DFT results

- TlIO3 (space group R3m, No. 160), neutral thallium monovacancy (VTl), 45 atoms per supercell, pure elements as reference: DFT-PBEsol formation energy 2.58 eV
- SrPb2O2Cl2 (space group C2/m, No. 12), neutral strontium-on-lead antisite (SrPb), 28 atoms per supercell, pure elements as reference: rev-vdW-DF2 (remark: doubtful: it includes the strain energy of another functional's geometry) formation energy -3.45 eV
- In3BiTe4 (space group I4/mmm, No. 139), neutral indium-on-tellurium antisite (InTe) (next to 2 Bi and 4 In), 32 atoms per supercell, pure elements as reference: MACE-MPA-0 (machine-learned potential) formation energy 0.67 eV
- Al2TeSe4 (space group I4/m, No. 87), neutral aluminum monovacancy (VAl), 28 atoms per supercell, pure elements as reference: MACE-MPA-0+D3(BJ) (machine-learned potential) formation energy 2.95 eV
- double perovskite Cs2NaSbCl6 (space group Fm-3m, No. 225), neutral sodium self-interstitial (Na_i), 30 atoms per supercell, pure elements as reference: DFT-r2SCAN formation energy -0.18 eV
- InGa2AlP4 (space group P3m1, No. 156), neutral aluminum monovacancy (VAl), 32 atoms per supercell, pure elements as reference: DFT-PBEsol (remark: doubtful) formation energy 4.46 eV
- RhAuCuZn (space group F-43m, No. 216), neutral zinc monovacancy (VZn), 32 atoms per supercell, pure elements as reference: DFT-HSE06 (remark: doubtful: it includes the strain energy of another functional's geometry) formation energy 2.35 eV
- HfSTe (space group P2_1/m, No. 11), neutral copper interstitial (Cu_i), 24 atoms per supercell, pure elements as reference: HSE06+D3(BJ) (remark: doubtful: it includes the strain energy of another functional's geometry) formation energy 0.66 eV
- V2MoCr (space group P4/mmm), neutral V-on-Mo antisite, 32-atom cell, from the pure elements: PET-OMat-S (machine-learned potential) formation energy 0.09 eV
- Hf2ZrN2 (space group R3m, No. 160), neutral hafnium monovacancy (VHf) (site 2 of 2), 35 atoms per supercell, pure elements as reference: DFT-HSE06 (remark: doubtful: it includes the strain energy of another functional's geometry) formation energy 3.24 eV
- MgTa4Rh5 (space group P4/mmm, No. 123), neutral tantalum monovacancy (VTa) (site 2 of 2), 40 atoms per supercell, pure elements as reference: PET-MAD-S 1.6 (machine-learned potential) formation energy 1.67 eV
- MgPt2Ga (space group P63/mmc), neutral Pt vacancy, 32-atom cell, from the pure elements: OFR2 (remark: doubtful: it includes the strain energy of another functional's geometry) formation energy 1.32 eV